Calculated properties

| compound | symmetry | functional | D(E) averaged from about 0.2 eV below to about 0.2 eV above EF [states/eV per atom] | mean Fermi speed [10⁵ m/s] |
|---|---|---|---|---|
| CdCuO2 | P-4m2, #115 | RPBE | 0.330 | 3.722 |